Simulation summary

| crystal | space group | case | functional | remark | result |
|---|---|---|---|---|---|
| GeW2S6 | C2 | - | r²SCAN+rVV10 | - | volumetric mass density 5.78 g/cm3; E_compound − E_competing phases 7 meV atom⁻¹; cohesive energy 5.11 eV atom⁻¹ |
| CrAg intermetallic | No. 129 | - | r2SCAN meta-GGA | - | maximum atomic magnetic moment μ_max 3.23 μB; μ_0M_s 0.00 T; magnitude of the spin polarization at the Fermi level 0.00 %; min(E_non-FM) − EFM -619 meV per magnetic atom |
| Fe3GaO6 | R3 | - | r²SCAN+U | - | maximum atomic magnetic moment μ_max 3.93 μB; μ_0M_s 0.58 T; min(E_non-FM) − EFM -166 meV per magnetic atom |
| VTe | P4/nmm | - | r²SCAN+rVV10 | - | volumetric mass density 5.79 g/cm3; E_compound − E_competing phases 310 meV atom⁻¹; cohesive energy 4.02 eV atom⁻¹ |
| Cu4OI2 | P-1 | - | r²SCAN+rVV10 | - | volumetric mass density 5.92 g/cm3; E_compound − E_competing phases 72 meV atom⁻¹; cohesive energy 3.45 eV atom⁻¹ |
| TiTa2W2B4C3 | P-6m2 | (20-25) surface | DFT (PBEsol) | - | E_surf 3.55 J/m^2 |
| calcium chromium antimonide CaCrSb | No. 129 | - | r²SCANh | - | calculated electronic band gap 0.74 eV |
| SrZnSn₂ intermetallic | No. 11 | - | r2SCAN meta-GGA | - | cell volume per atom 27.3 Å3/atom |
| B₅O₃N₃ | No. 40 | - | r2SCAN meta-GGA | - | volumetric mass density 2.21 g/cm3; E_compound − E_competing phases 30 meV atom⁻¹; cohesive energy 6.77 eV atom⁻¹ |
| nickel palladium silicide NiPd₃Si₄ | No. 11 | - | r2SCAN meta-GGA | - | volumetric mass density 7.22 g/cm3; E_compound − E_competing phases 37 meV atom⁻¹; cohesive energy 4.93 eV atom⁻¹; electronic density of states at the Fermi level N(EF) 0.26 per eV per atom |
| manganese palladium fluoride Mn₃PdF₈ | No. 65 | - | r²SCAN+U | - | calculated electronic band gap 1.51 eV |
| Ni2Pd2Pt | I4/mmm | - | r2SCAN meta-GGA | - | maximum atomic magnetic moment μ_max 1.03 μB; μ_0M_s 0.51 T; magnitude of the spin polarization at the Fermi level 68 %; min(E_non-FM) − EFM 11 meV per magnetic atom |
| barium gold indium oxide BaAuInO₄ | No. 2 | - | r2SCAN meta-GGA | - | net spin moment 0.00 μB/atom |
| cobalt tin germanide Co₂Sn₂Ge | No. 63 | - | r2SCAN meta-GGA | the magnetic order is undecided | net spin moment 0.00 μB/atom |
| Cr₅Co₇Ga₄ intermetallic | No. 215 | - | r2SCAN meta-GGA | - | cell volume per atom 11.7 Å3/atom |
| MnPt₂ intermetallic | No. 141 | - | r2SCAN meta-GGA | - | rigidity modulus 89 GPa; Young's modulus of elasticity 232 GPa |